At the DFT-PBEsol level, Na2TaNbO6 (space group R3) (+1% biaxial strain in the (0001) plane) shows a lattice constant a of 5.547 Å, a lattice constant c of 13.56 Å, a density of 5.731 g/cm³, a mean distance to the nearest neighbour of 2.033 Å, a shortest distance from Ta to its first shell of neighbours of 1.930 Å and a longest distance from Ta to its first shell of neighbours of 2.053 Å.
At the PBE+U level, Co2VAsO7 (space group Cm) shows a net magnetic moment of 0.00 μB/atom.
At the DFT-PBE level, cubic SrSnO3 (space group Pm-3m) shows a mean electron effective mass of 0.21 m_e.
According to DFT-PBEsol, ZrC12 (space group Fm-3m) has a volume of 7.0 Å³/atom.
According to DFT-PBE, RbGa3 (space group I-4m2) (+1.2% (100) biaxial strain) has a strain normal to the (100) plane of -0.982 %.
According to DFT-PBEsol, CsCl-type CsI (space group Pm-3m) has a shear modulus (Hill average) of 7.90 GPa, a Young's modulus (Hill average) of 19.66 GPa, an elastic constant C11 of 24.95 GPa, an elastic constant C12 of 6.75 GPa and an elastic constant C44 of 7.19 GPa. Measurements on it find a shear modulus of 7.1 GPa (cubic, polycrystal, 293 K), a Young's modulus of 18 GPa (cubic, 293 K, polycrystal average from single-crystal data), a C11 of 24.6 GPa (B2, single crystal, 298 K), a C12 of 6.61 GPa (CsCl type, single crystal, 298 K, adiabatic) and a C44 of 6.29 GPa (CsCl type, single crystal, 298 K).
According to PET-OMat-S+D3(BJ) (machine-learned potential), TiPtSi (space group F-43m) has a lowest optical phonon at the zone centre (negative if imaginary) of 265.8 cm⁻¹.
At the PET-OMAD-S (machine-learned potential) level, RbBiO3 (space group Pm-3m) shows a lowest optical phonon at the zone centre (negative if imaginary) of 103.3 cm⁻¹.
At the DFT-PBE level, NdCoIn3 (space group Pnma) shows a volume of 22.8 Å³/atom.
According to r²SCAN+D3(BJ), NbNBr (space group Pmn21) (ε_[100] = +1%, uniaxial) has a density of states within about 0.2 eV of the Fermi level of 0.426 states/eV per atom, an energy relative to the unstrained cell of 1.055 meV/atom and a uniaxial stress, positive in tension of 1.475 GPa.
At the DFT (r2SCAN) level, hedenbergite (CaFeSi2O6) (ε_[001] = -2.25%, uniaxial) shows a net magnetic moment of 0.40 μB/atom.
At the GLLB-SC level, HfSi2N4 (space group R3m) (-1% (11-20) biaxial strain) shows a calculated band gap of 4.50 eV.
At the DFT (LDA) level, wurtzite boron nitride shows a shear modulus (Hill average) of 405.8 GPa, a Young's modulus (Hill average) of 912.9 GPa and an energy relative to the P-6m2 structure of -45.95 meV/atom. Experiment gives BN (cubic, F-43m) a shear modulus of 405 GPa (polycrystal, 298 K, binderless sintered, grain size 2-12 um). Experiment gives BN (phase not stated) a Young's modulus of 83 GPa (ceramic, hot pressed, about 5% porosity).
According to DFT-PBE, BiAlO3 (space group R3m) (remark: doubtful: it includes the strain energy of another functional's geometry) has an energy relative to the R3c structure of 7.34 meV/atom.
According to DFT-PBE, GaNbC2 (space group P63mc) has a volume of 13.6 Å³/atom.
According to DFT (r2SCAN), GeSi2 (space group P3m1) has a calculated band gap of 0.58 eV.
According to DFT-PBEsol, ordered Sn0.5Ge0.5 (space group P63mc) (+2.4% [0001] uniaxial strain, lateral dimensions fixed) has a mean distance to the nearest neighbour of 2.659 Å, a shortest distance from Sn to its first shell of neighbours of 2.659 Å and a longest distance from Sn to its first shell of neighbours of 2.697 Å.
At the LAK level, PbSi4CGe4 (space group R3m) shows a density of states within about 0.2 eV of the Fermi level of 0.127 states/eV per atom.
At the DFT (r2SCAN) level, K2AgFeF6 (space group Fm-3m) (+2% uniaxial strain along [111]) (remark: not the ground state; doubtful) shows a hole mass (harmonic mean over directions) of 1.425 m_e.
According to DFT-PBE, ordered ZnS0.5Se0.5 (space group P-4m2) has a static dielectric constant of 10.1.
At the DFT-PBE level, ordered Ge0.25Si0.75O2 (space group C2) shows a calculated smallest direct gap of 4.655 eV.
According to PET-OMat-S (machine-learned potential), Co3InO6 (space group R3) has a shear modulus (Hill average) of 98.06 GPa, a Young's modulus (Hill average) of 251.0 GPa, an elastic constant C11 of 328.1 GPa, an elastic constant C12 of 136.9 GPa, an elastic constant C13 of 131.4 GPa and an elastic constant C33 of 265.5 GPa.
According to SCAN, TiAlSc2O6 (space group R32) (remark: doubtful: it includes the strain energy of another functional's geometry) has a formation energy of -3.36 eV/atom.
At the optB88-vdW level, SrCo2Ge2 (space group I4/mmm) shows a density of states within about 0.2 eV of the Fermi level of 0.505 states/eV per atom.
At the SevenNet-l3i5 (machine-learned potential) level, ZnSc2PbO6 (space group P-6m2) shows a bulk modulus of 144 GPa.
At the DFT-PBE level, BaCaOSe (space group P4/mmm) (at 1.5 GPa) shows a change in volume of -2.838 %.
At the CHGNet 0.3.0 (machine-learned potential) level, ScAl3C3 (space group P63/mmc) (ε_[0001] = +1%, uniaxial) shows a lowest optical phonon at the zone centre (negative if imaginary) of -102.3 cm⁻¹.
At the DFT-PBEsol level, CaVSi (space group P4/nmm) shows a formation energy of -0.37 eV/atom.
According to PBE+D3(BJ), ordered Zr0.5Ti0.5Se2 (space group P2/m) (+1% (100) biaxial strain) (remark: doubtful) has a density of states within about 0.2 eV of the Fermi level of 0.200 states/eV per atom.
According to PET-OMat-S (machine-learned potential), Mn2HgSi (space group P4/mmm) has a formation energy of 0.03 eV/atom.
At the r²SCAN+rVV10 level, Pb2TiSnO6 (space group I4/m) shows a calculated band gap of 2.72 eV.
According to rSCAN, MgZnTe2 (space group P-4m2) has a calculated band gap of 1.95 eV.